## Ag2SiS3 (Cc)
PBEsol results
remark: doubtful
mean high-frequency relative permittivity: 7.596
static refractive index n(0) averaged over directions: 2.756

## LiCuAl2Se4 (I-4, no. 82)
r2SCAN+D4 results
mean high-frequency relative permittivity: 5.697
static refractive index n(0) averaged over directions: 2.387
birefringence Δn (n_e − n_o): -0.015